DFT results

| formula | case | method | remark | result |
|---|---|---|---|---|
| bare TiN(100) | reaction [C5H7O2]* + Hf(NMe2)4 → NMe2* + [C5H7O2]Hf(NMe2)3* (Hf(NMe2)4 = tetrakis(dimethylamido)hafnium) at a full inhibitor layer of acetylacetone (enol) (bound by Hacac → C5H7O2* + ½ H2; 3.4 per nm²), 1.78 nm² cell, gas at 10 Pa | transition-state theory on r²SCAN+rVV10 | not checked against measurements; from a constrained structure, not a true saddle; with estimated vibrations | log10 of the reaction probability per collision (250 °C) -39.5 |
| OH-terminated amorphous Ta2O5 (4.7 OH nm⁻²) | reaction O-H* + Mo(NtBu)2(NMe2)2 → O-Mo(NtBu)2(NMe2)* + HNMe2 (Mo(NtBu)2(NMe2)2 = bis(tert-butylimido)bis(dimethylamido)molybdenum), 1.27 nm² cell, gas at 10 Pa | transition-state theory on r²SCAN+rVV10 | this method missed its lab check on sticking probabilities; a lower, reacted state exists; an upper limit; no saddle was found; one patch of a glass that a learned potential made; the slab has a lower form | log10 of the reaction probability per collision (250 °C) 0.0 |
| bare Mo(110) | reaction InMe3 → InMe2* + Me* (InMe3 = trimethylindium) at a full inhibitor layer of aniline (bound by aniline → C6H6N* + ½ H2; 2.6 per nm²), less one molecule per cell,, 1.54 nm² cell, gas at 10 Pa | transition-state theory on optB88-vdW//r²SCAN+rVV10 | not checked against measurements; an upper limit; with estimated vibrations | log10 of the reaction probability per collision (250 °C) 0.0 |
| Ru (0001), bare | reaction MoO2Cl2 → MoO2Cl* + Cl* at a full inhibitor layer of (dimethylamino)trimethylsilane (bound by SiMe3(NMe2) → SiC5H14N* + ½ H2; 1.9 per nm²), less one molecule per cell,, 1.57 nm² cell, gas at 10 Pa | transition-state theory on rev-vdW-DF2//r²SCAN+rVV10 | not checked against measurements; an upper limit; with estimated vibrations | log10 of the reaction probability per collision (400 °C) 0.0 |
| homogeneous gas-phase protolytic reaction between Ga(CH3)3 and HI producing Ga(CH3)2I and CH4 | - | transition-state theory with Eckart tunneling on ωB97M-V//ωB97X-D3(BJ) | this method missed its lab check on rates | log10 of the reaction probability per collision (100 °C, high-pressure limit) -7.1; log10 of the reaction probability per collision (200 °C, high-pressure limit) -6.4; log10 of the reaction probability per collision (300 °C, high-pressure limit) -5.9; log10 of the reaction probability per collision (400 °C, high-pressure limit) -5.5 |
| OH-terminated amorphous SiO2 (4.1 OH nm⁻²) | reaction O-H* + Mo(NtBu)2(NMe2)2 → O-Mo(NtBu)2(NMe2)* + HNMe2 (Mo(NtBu)2(NMe2)2 = bis(tert-butylimido)bis(dimethylamido)molybdenum), 1.45 nm² cell, gas at 10 Pa | transition-state theory on optB88-vdW//r²SCAN+rVV10 | r2SCAN+rVV10 missed its lab check on sticking probabilities; an upper limit; no saddle was found; one patch of a glass that a learned potential made; the slab has a lower form | log10 of the reaction probability per collision (250 °C) 0.0 |
| gas-phase addition reaction of WOF4 with SiH2Cl2 giving W(SiH2ClO)ClF4 | - | transition-state theory with Eckart tunneling on ωB97M-V//ωB97X-D3(BJ) | not checked against measurements; may be far slower at low pressure | log10 of the reaction probability per collision (100 °C, high-pressure limit) -16.6; log10 of the reaction probability per collision (200 °C, high-pressure limit) -14.3; log10 of the reaction probability per collision (300 °C, high-pressure limit) -12.7; log10 of the reaction probability per collision (400 °C, high-pressure limit) -11.6 |
| gas-phase ligand exchange Si(CH3)3(N(CH3)2) + Si2H6 → SiH(CH3)3 + CH3N(CH3)SiH2SiH3 | - | transition-state theory with Eckart tunneling on ωB97M-V//ωB97X-D3(BJ) | not checked against measurements | log10 of the reaction probability per collision (100 °C, high-pressure limit) -23.7; log10 of the reaction probability per collision (200 °C, high-pressure limit) -20.0; log10 of the reaction probability per collision (300 °C, high-pressure limit) -17.7; log10 of the reaction probability per collision (400 °C, high-pressure limit) -16.0 |
| bimolecular gas-phase exchange HfCl4 + SiH2I2 → HfCl3I + SiH2ClI | - | transition-state theory with Eckart tunneling on ωB97M-V//ωB97X-D3(BJ) | not checked against measurements | log10 of the reaction probability per collision (100 °C, high-pressure limit) -16.7; log10 of the reaction probability per collision (200 °C, high-pressure limit) -14.3; log10 of the reaction probability per collision (300 °C, high-pressure limit) -12.7; log10 of the reaction probability per collision (400 °C, high-pressure limit) -11.6 |
| W (110), bare | reaction Si(nPr)(OMe)3 → C6H15O3Si* + H* (by C-H scission; Si(nPr)(OMe)3 = trimethoxy(propyl)silane), 1.13 nm² cell, gas at 10 Pa | transition-state theory on r²SCAN+rVV10 | this method missed its lab check on sticking probabilities; with estimated vibrations | log10 of the reaction probability per collision (250 °C) 0.0 |
| gas-phase reaction CH3CH2SH + Si(OH)3(Si(OH)3) → SiH(OH)3 + Si(OH)3(SCH2CH3) | second reactant: a molecular model of an oxygen vacancy, which is an Si-Si bond; surface modeled: silica | transition-state theory with Eckart tunneling on ωB97M-V//ωB97X-D3(BJ) | not checked against measurements | log10 of the reaction probability per collision (100 °C, high-pressure limit) -29.6; log10 of the reaction probability per collision (200 °C, high-pressure limit) -24.7; log10 of the reaction probability per collision (300 °C, high-pressure limit) -21.6; log10 of the reaction probability per collision (400 °C, high-pressure limit) -19.4 |
| gas-phase metathesis TaCl5 + Al(N(CH3)2)3 → Ta(N(CH3)2)Cl4 + Al(N(CH3)2)2Cl | - | transition-state theory with Eckart tunneling on ωB97M-V//ωB97X-D3(BJ) | not checked against measurements; in ωB97M-V at 300 °C it's limited by collisions, so only an upper bound; a lower saddle may exist; overstated, as the saddle lies below the reactants; the pair may be trapped as a complex | log10 of the reaction probability per collision (100 °C, high-pressure limit) 0.0; log10 of the reaction probability per collision (200 °C, high-pressure limit) 0.0; log10 of the reaction probability per collision (300 °C, high-pressure limit) -0.2; log10 of the reaction probability per collision (400 °C, high-pressure limit) -0.8 |
| OH-terminated amorphous Al2O3 (7.2 OH nm⁻²) | reaction O-H* + MoO2Cl2 → O-MoO2Cl* + HCl at a full inhibitor layer of pyrrole (bound by pyrrole + OH* → C4H4N* + H2O; 2.7 per nm²), less one molecule per cell,, 1.11 nm² cell, gas at 10 Pa | transition-state theory on rev-vdW-DF2//r²SCAN+rVV10 | not checked against measurements; no saddle was found; one patch of a glass that a learned potential made; the products lie above the transition state; the slab has a lower form; with estimated vibrations | log10 of the reaction probability per collision (400 °C) -1.6 |
| amorphous-like RuO2 layer on Ru(0001) with 3.8 surface OH per nm² (modelling Ru's native oxide) | reaction [C4H9S]* + Ru(tmm)(CO)3 → [C4H9S]Ru(tmm)(CO)2* + CO (Ru(tmm)(CO)3 = tricarbonyl(trimethylenemethane)ruthenium) at a full inhibitor layer of butanethiol (bound by BuSH + OH* → C4H9S* + H2O; 3.8 per nm²), less one molecule per cell,, 1.57 nm² cell, gas at 10 Pa | transition-state theory on r²SCAN+rVV10 | not checked against measurements; an unconfirmed saddle; its electronic state is in doubt; one patch of a glass that a learned potential made; the reference layer relaxed to a lower form; with estimated vibrations | log10 of the reaction probability per collision (250 °C) -19.6 |
| gas-phase addition reaction of OsO4 with Si2H6 giving OsO2(SiH3O)2 | - | transition-state theory with Eckart tunneling on ωB97M-V//ωB97X-D3(BJ) | not checked against measurements; may be far slower at low pressure | log10 of the reaction probability per collision (100 °C, high-pressure limit) -14.5; log10 of the reaction probability per collision (200 °C, high-pressure limit) -12.4; log10 of the reaction probability per collision (300 °C, high-pressure limit) -11.0; log10 of the reaction probability per collision (400 °C, high-pressure limit) -10.0 |
| bimolecular gas-phase exchange MoO2F2 + AlH(CH3)2 → MoH(O)2F + Al(CH3)2F | - | transition-state theory with Eckart tunneling on ωB97M-V//ωB97X-D3(BJ) | not checked against measurements; in ωB97M-V at 300 °C it's limited by collisions, so only an upper bound; overstated, as the saddle lies below the reactants | log10 of the reaction probability per collision (100 °C, high-pressure limit) 0.0; log10 of the reaction probability per collision (200 °C, high-pressure limit) 0.0; log10 of the reaction probability per collision (300 °C, high-pressure limit) 0.0; log10 of the reaction probability per collision (400 °C, high-pressure limit) 0.0 |
| gas-phase abstraction Rh(cod)Cp + H → Rh(cyclo[CH2CH2CHCHCH2CHCHCH])Cp + H2 | cod: 1,5-cyclooctadiene | transition-state theory with Eckart tunneling on ωB97M-V//ωB97X-D3(BJ) | not checked against measurements | log10 of the reaction probability per collision (100 °C, high-pressure limit) -4.3; log10 of the reaction probability per collision (200 °C, high-pressure limit) -3.9; log10 of the reaction probability per collision (300 °C, high-pressure limit) -3.6; log10 of the reaction probability per collision (400 °C, high-pressure limit) -3.4 |
| amorphous MoO3 with an OH density of 4.1 nm⁻², as a model of native Mo oxide | reaction O-H* + Hf(NEtMe)4 → O-Hf(NEtMe)3* + HNEtMe (Hf(NEtMe)4 = tetrakis(ethylmethylamido)hafnium), 1.46 nm² cell, gas at 10 Pa | transition-state theory on HSE06-D3(BJ)//r²SCAN+rVV10 | r2SCAN+rVV10 missed its lab check on sticking probabilities; an upper limit; no saddle was found; one patch of a glass that a learned potential made | log10 of the reaction probability per collision (250 °C) 0.0 |
| a-Si3N4 with 4.3 NH2/nm² and 4.3 NH/nm² | reaction N-H* + HfCl4 → N-HfCl3* + HCl at a full inhibitor layer of butylamine (bound by BuNH2 → C4H11N*; 1.7 per nm²), 1.16 nm² cell, gas at 10 Pa | transition-state theory on optB88-vdW//r²SCAN+rVV10 | not checked against measurements; its edge-sharing tetrahedra may be unusually reactive; no saddle was found; one patch of a glass that a learned potential made; the products lie above the transition state; the slab has a lower form; with estimated vibrations | log10 of the reaction probability per collision (250 °C) 0.0 |
| gas-phase reaction Hf(MeCp)2(CH3)2 + cyclo[CH2SiH2CH2SiH2] → Hf(CH2SiH2CH2SiH2CH3)(MeCp)2(CH3) | second reactant: a molecular model of a carbosilane ring of two Si; surface modeled: a low-k organosilicate | transition-state theory with Eckart tunneling on ωB97M-V//ωB97X-D3(BJ) | not checked against measurements; another of the model's groups binds in the highest saddle, which may lie too low | log10 of the reaction probability per collision (100 °C, high-pressure limit) -29.9; log10 of the reaction probability per collision (200 °C, high-pressure limit) -25.3; log10 of the reaction probability per collision (300 °C, high-pressure limit) -22.3; log10 of the reaction probability per collision (400 °C, high-pressure limit) -20.2 |
| hydroxylated m-ZrO2(-111) surface (4.5 bridging OH/nm²) | reaction O-H* + Mo(NMe2)4 → O-Mo(NMe2)3* + HNMe2 (Mo(NMe2)4 = tetrakis(dimethylamido)molybdenum), 1.33 nm² cell, gas at 10 Pa | transition-state theory on HSE06-D3(BJ)//r²SCAN+rVV10 | r2SCAN+rVV10 missed its lab check on sticking probabilities; a lower path may exist; its electronic state is in doubt | log10 of the reaction probability per collision (250 °C) -0.8 |
| the gas-phase reaction RuCp2 + SiCl(OSiH3)3 → RuCpCl + Si(OSiH3)3(cyclo[CHCHCHCHCH]) | second reactant: a molecular model of a chloride; surface modeled: silica | transition-state theory with Eckart tunneling on ωB97M-V//ωB97X-D3(BJ) | not checked against measurements | log10 of the reaction probability per collision (100 °C, high-pressure limit) -38.6; log10 of the reaction probability per collision (200 °C, high-pressure limit) -32.0; log10 of the reaction probability per collision (300 °C, high-pressure limit) -27.6; log10 of the reaction probability per collision (400 °C, high-pressure limit) -24.5 |
| AlN(0001) fully covered by NH2 and NH3 in a 3:1 ratio, one per top Al site | reaction N-H* + MoO2Cl2 → N-MoO2Cl* + HCl, 1.00 nm² cell, gas at 10 Pa | transition-state theory on ωB97M-V//r²SCAN+rVV10 | r2SCAN+rVV10 missed its lab check on sticking probabilities; a higher saddle may lie on the way; a lower path may exist; other bonds change too; the polar slab has an unscreened field; the saddle may be that of another motion | log10 of the reaction probability per collision (250 °C) -6.6 |
| gas-phase protolysis MoH2Cp2 + HCOOH → MoH2(HCOO)Cp + CpH | - | transition-state theory with Eckart tunneling on ωB97M-V//ωB97X-D3(BJ) | this method missed its lab check on rates; needs a change of spin, so may be far slower | log10 of the reaction probability per collision (100 °C, singlet path, high-pressure limit) -25.8; log10 of the reaction probability per collision (200 °C, singlet path, high-pressure limit) -21.5; log10 of the reaction probability per collision (300 °C, singlet path, high-pressure limit) -18.6; log10 of the reaction probability per collision (400 °C, singlet path, high-pressure limit) -16.6 |